crystal & case & method & remark & r(F-S) [Å] & distance from adsorbate F to the bonded surface Hf atom [Å] & height z (z = 0 at the top heavy atom of the adsorbate-free surface) [Å] \\
\hline
bare monoclinic HfO2(001) & F atom (bonded to S, and to Hf of the surface) of intact adsorbed SF6, coverage 0.95 per nm² & r2SCAN+rVV10 & the surface is metastable, as it has a lower form & 1.64 & 2.47 & 1.0 \\